Calculated properties

| compound | space group | case | functional | remark | result |
|---|---|---|---|---|---|
| SrTlAlTeSe₃ | Aem2 | - | PET-OMAD-S (machine-learned potential) | - | polycrystalline shear modulus in the Voigt-Reuss-Hill approximation 13.95 GPa; VRH-averaged elastic modulus E 35.75 GPa; Poisson's ratio from the Hill-averaged bulk and shear moduli 0.281; longitudinal wave speed cL in a polycrystal 2.912 km/s; polycrystalline transverse sound velocity 1.607 km/s; ΘD (elastic) 171.6 K |
| Ta₄CuAgAl₆ | C2/m | - | MACE-MPA-0 (machine-learned potential) | - | bulk elastic modulus 169 GPa |
| VCr₂SiC₄ | P3m1 | - | PBEsol | - | cell volume per atom 10.3 Å3/atom |
| ordered Ba₀.₅Sr₀.₅Cd₂ZnAg | Amm2 | - | r²SCAN | - | longitudinal wave speed cL in a polycrystal 3.149 km/s; polycrystalline transverse sound velocity 1.500 km/s; ΘD (elastic) 172.2 K |
| TiMo5Sb2 | P-4m2 | - | PBEsol | - | c33 392.6 GPa; c44 97.51 GPa; Poisson's ratio from the Hill-averaged bulk and shear moduli 0.292; longitudinal wave speed cL in a polycrystal 6.098 km/s; polycrystalline transverse sound velocity 3.304 km/s; ΘD (elastic) 434.0 K |
| Ca₂RhCuN | P4/mmm | - | SG4 | - | ΔEf -0.39 eV atom⁻¹ |
| Ta₂PdSi₂ | Immm | lattice parameters set to Zr₂PdSi₂ values | HSE06 | - | calculated band gap Eg 0.00 eV |
| ScZrIn | I4mm | - | PBEsol | - | ΔEf -0.32 eV atom⁻¹ |
| Mg₂Sc₂Cu | I4/mmm | [100] axis strained uniaxially by -1.5% | r²SCAN+rVV10 | - | calculated band gap Eg 0.00 eV |
| YRh₂NiB | P4/mmm | [100] axis strained uniaxially by -1% | r²SCAN | - | DOS within ~0.2 eV of EF 0.063 states/eV per atom; strain energy per atom 1.292 meV atom⁻¹; axial stress under uniaxial loading (tensile positive) -2.982 GPa |
| In₄Al₂AsSb₅ | P3m1 | -1% (0001) biaxial strain | r²SCAN | - | out-of-plane strain normal to (0001) 0.567 % |
| KLiPdF₆ | P312 | - | SevenNet-0 (machine-learned potential) | - | polycrystalline shear modulus in the Voigt-Reuss-Hill approximation 11.82 GPa; VRH-averaged elastic modulus E 30.93 GPa; c11 45.24 GPa; c12 23.37 GPa; c13 16.89 GPa; c33 39.03 GPa |
| KInSe | Cmcm | - | HSE06 | - | cell volume per atom 29.6 Å3/atom |
| CaCuZn | Imma | - | r²SCAN | - | ΔEf -0.17 eV atom⁻¹ |
| In5AlAs6 | P-4m2 | - | optB86b-vdW | doubtful: it includes the strain energy of another functional's geometry | ΔEf -0.22 eV atom⁻¹ |
| ReNi₈ | I4/mmm | - | r²SCAN | - | cell volume per atom 10.8 Å3/atom |